Simulation summary

interstitial F at the Σ9 (221)[1-10] symmetric tilt grain boundary in fluorite CoSi2, 1 solute atom per 1.27 nm²; PBEsol (remark: not checked against measurements; the two sides sheared, so it depends on the coverage; the fracture surfaces are metastable); free-surface minus interface segregation energy per solute atom (Rice-Wang, negative = embrittling), with the solute at its as-cleaved surface site -3.02 eV
Sb_Si at the NiSi2(111)/3C-SiC(111) coincidence interface with Si termination on both sides, one solute atom per 1.13 nm², with SiC strained 2.9% and 2.9% to fit a 9:13 surface-cell match at 13.9° rotation; RPBE (remark: the same calculation in r2SCAN missed its lab check; an idealized interface, with no sites tried inside the SiC; the conductor would break within itself first); Rice-Wang strengthening energy per solute atom (positive = strengthening, negative = embrittling), solute remaining on the NiSi2 surface -1.38 eV
Ge at the Mo(110)/TaN(0001) coincidence interface with Ta-terminated WC-type TaN, one solute atom per 1.05 nm², with TaN strained 1.4% and -0.7% to fit a 15:14 surface-cell match at 0.4° rotation; RPBE (remark: the same calculation in r2SCAN missed its lab check; an idealized interface, with no sites tried inside the TaN); Rice-Wang strengthening energy per solute atom (positive = strengthening, negative = embrittling), solute remaining on the Mo surface -1.18 eV
bromine at the Σ5 (310)[001] symmetric tilt grain boundary in bcc molybdenum, 1 solute atom per 0.78 nm²; RPBE (remark: only its sign in r2SCAN was checked against measurements); free-surface minus interface segregation energy per solute atom (Rice-Wang, negative = embrittling), with the solute at its as-cleaved surface site -4.71 eV